With LDA, we obtain for Y₂AsBi in No. 123 a theoretical bandgap energy of 0.00 eV.